Calculated properties

[GGA-PBE] Y2Sc3Al2InN8 (space group Pmm2), +3.6% shear strain between [100] and [010]: electron effective mass m* = 0.33 mₑ
[vdW-DF-cx] Mo2SSe2Te (space group P21/m), biaxially strained by +2.4% in the (001) plane, cell otherwise fixed: electron effective mass m* = 0.71 mₑ
[r²SCAN+D3(BJ)] WMoS3Se (space group Cm), -0.75% biaxial strain in the (100) plane (remark: doubtful): electron effective mass m* = 0.58 mₑ
[GGA-PBE] V2ZnO6 (space group C2), +2.4% (001) biaxial strain (remark: doubtful: this method may have relaxed the cell to another structure than the given one): electron effective mass m* = 5.42 mₑ
[GGA-PBE] InGa3O6 (space group R3): electron effective mass m* = 0.18 mₑ
[PBE+SOC] SbNbC2, sheet: electron effective mass m* = 0.26 mₑ
[GGA-PBE] MgLiRbF4 (space group P4/mmm): electron effective mass m* = 0.57 mₑ
[GGA-PBE] Ba2InNbO6 (space group P4/mmm), -1% biaxial strain in the (001) plane (remark: doubtful: the gap is so narrow that the bands may be inverted): electron effective mass m* = 0.45 mₑ
[GGA-PBEsol] Al2Ga3InN6 (space group P3m1), +2% (11-20) biaxial strain: electron effective mass m* = 0.18 mₑ
[GLLB-SC] AlGa2As3 (space group Imm2): electron effective mass m* = 0.07 mₑ
[GGA-PBEsol] θ-Al2O3, +1.5% shear, axes [010] and [100]: electron effective mass m* = 0.38 mₑ
[GGA-PBE] As4Se3S3, two-dimensional (2D) nanosheet, uniaxial strain εxx = +2%, x ∥ shortest lattice vector: electron effective mass m* = 1.09 mₑ
[GGA-PBEsol] Ti2AlCuO6 (space group R3), biaxially strained by -2.25% in the (0001) plane, cell otherwise fixed (remark: doubtful): electron effective mass m* = 2.70 mₑ
[GGA-PBE] ZrHfO4 (space group Pc), biaxially strained by +2% in the (010) plane, cell otherwise fixed: electron effective mass m* = 1.95 mₑ
[revPBE] AlIn2Sc2N5 (space group R3m): electron effective mass m* = 0.42 mₑ
[GGA-PBE] WSnO5 (space group I4mm): electron effective mass m* = 0.99 mₑ
[PBE+D3(BJ)] Ga3InSe3S (space group P3m1): electron effective mass m* = 0.12 mₑ
[DFT-LDA] Pt2NaS3 (space group R-3m): electron effective mass m* = 0.39 mₑ
[WC] Ti2ZrSr3O9 (space group P-3m1), +2.25% shear, axes [11-20] and [0001]: electron effective mass m* = 0.57 mₑ
[GGA-PBE] CaMg2Sb2 (space group P-3m1), -1.2% uniaxial strain along [1-100]: electron effective mass m* = 0.30 mₑ
[rSCAN] AlInPAs (space group Pmm2): electron effective mass m* = 0.31 mₑ
[GGA-PBE] RhCoLi2O4 (space group C2/m) (remark: doubtful): electron effective mass m* = 1.65 mₑ
[GGA-PBEsol] SnGeSeTe (space group R3m), +2.25% shear, axes [0001] and [1-100] (remark: doubtful: the gap is so narrow that the bands may be inverted): electron effective mass m* = 0.21 mₑ
[GGA-PBEsol] Cd4SeTe3 (space group P-4m2), in the unit cell of Hg4SeTe3: electron effective mass m* = 0.05 mₑ